Task: estimate the HSE06 with spin–orbit coupling result for holes in Sr2Ca3P4 in P21/c.
Answer: thermopower at 300 K for a doping level of 1e+18 cm⁻³ 580 uV/K, thermopower at 300 K for a doping level of 1e+19 cm⁻³ 384 uV/K, thermopower at 300 K for a doping level of 1e+20 cm⁻³ 205 uV/K and thermopower at 300 K for a doping level of 1e+21 cm⁻³ 78 uV/K

Q: What does r2SCAN with spin–orbit coupling give for holes in V2MoO8 in C2/m (remark: The undoped crystal's own electrons and holes change the coefficient by 10 μV/K or more up to 10²⁰ per cm³ at 300 K, up to 10²¹ at 600 K and up to 10²¹ at 900 K, and the second set's often at heavier doping and lower temperature too. Those values, of which some even have their sign reversed, hang on the gap, and on giving electrons and holes the same relaxation time. r2SCAN usually makes a gap too narrow. HSE06 gives these bands a gap of 0.82 eV)?
A: The thermopower at 300 K for a doping level of 1e+18 cm⁻³ is -181 uV/K, the thermopower at 300 K for a doping level of 1e+19 cm⁻³ is -109 uV/K, the thermopower at 300 K for a doping level of 1e+20 cm⁻³ is 240 uV/K and the thermopower at 300 K for a doping level of 1e+21 cm⁻³ is 129 uV/K.